Computed values

## bridgmanite (MgSiO3) (Pnma), (001) surface, 9.5 Å film
SevenNet-0+D3(BJ) (machine-learned potential) results
surface energy: 1.8 J/m2

## Sr2TiSnO6 (I4/m), (100) surface, 11.2 Å film
DFT-LDA results
remark: doubtful: it includes the strain energy of another functional's geometry
surface energy: 1.3 J/m2

## orthorhombic PtSi, (001) face, 8.9 Å film
PET-OMAD-S (machine-learned potential) results
surface energy: 1.7 J/m2

## NaSb (#14), (001) face, 5.5 Å film
DFT (PBEsol) results
surface energy: 0.2 J/m2

## cuprite Cu2O, (111) face, 9.9 Å film
DFT (PBE) results
surface energy: 0.7 J/m2

## TiTaNbC3 (#44), (010) face, 8.8 Å film
MACE-MPA-0 (machine-learned potential) results
surface energy: 1.9 J/m2

## monoclinic Li2CO3, (001) face, 11.2 Å film
DFT (PBE) results
remark: doubtful: it includes the strain energy of another functional's geometry
surface energy: 0.2 J/m2

## InCu3O2 (#166), (0001) face, 9.8 Å film
DFT (PBEsol) results
surface energy: 0.2 J/m2

## Sc2TiSiO7 (Cm), (010) surface, 4.4 Å film
DFT (PBE) results
surface energy: 1.3 J/m2

## ordered Sc0.75In0.25N (#123), (110) face, 4.6 Å film
DFT (PBE) results
surface energy: 1.0 J/m2

## Ti2CN (#59), (001) face, 18.1 Å film
DFT (PBEsol) results
surface energy: 4.0 J/m2

## Ta2O5 (#59), (010) face, 13.0 Å film
DFT (PBEsol) results
surface energy: 0.8 J/m2

## ordered Mg0.5Cd0.5Te (#122), (110) face, 6.9 Å film
PET-OMAD-S+D3(BJ) (machine-learned potential) results
surface energy: 0.5 J/m2

## TaNbCN (#160), (11-20) face, 4.7 Å film
DFT (PBE) results
surface energy: 2.8 J/m2

## rock-salt ScP (Fm-3m), (001) surface, 10.5 Å film
rSCAN results
remark: doubtful: it includes the strain energy of another functional's geometry
surface energy: 0.8 J/m2

## Al2PAs (R3m), (11-20) surface, 7.9 Å film
DFT (PBE) results
surface energy: 0.8 J/m2

## InGaS3 (#8), (010) face, 5.8 Å film
PET-OMat-S (machine-learned potential) results
surface energy: 0.4 J/m2

## PaPt3 (#194), (0001) face, 5.0 Å film
DFT-LDA results
remark: doubtful: it includes the strain energy of another functional's geometry
surface energy: 1.7 J/m2

## rhombohedral perovskite LaGaO3, (11-20) face, 8.4 Å film
PET-OMat-S (machine-learned potential) results
surface energy: 0.9 J/m2

## Zr2CS MAX phase (P63/mmc), (11-20) surface, 3.4 Å film
r2SCAN+rVV10 results
remark: doubtful: it includes the strain energy of another functional's geometry
surface energy: 2.1 J/m2

## Co3Pd (#47), (110) face, 6.2 Å film
DFT (PBE) results
remark: doubtful: it includes the strain energy of another functional's geometry
surface energy: 2.0 J/m2

## Au4Ag (#12), (001) face, 18.4 Å film
PET-MAD-S 1.6 (machine-learned potential) results
surface energy: 1.0 J/m2

## wurtzite BP, (10-10) face, 8.3 Å film
PBE+D3(BJ) results
remark: doubtful: it includes the strain energy of another functional's geometry
surface energy: 1.9 J/m2

## LuIn3 (#221), (111) face, 10.4 Å film
PET-MAD-S 1.6 (machine-learned potential) results
surface energy: 0.8 J/m2